Within r²SCAN+rVV10, SnZrSiO6 (C2/m) is found to have a cohesive energy Ec of 6.42 eV atom⁻¹.
Within r²SCAN, Be4Si2BPN8 (P1) is found to have a cohesive energy Ec of 5.77 eV atom⁻¹.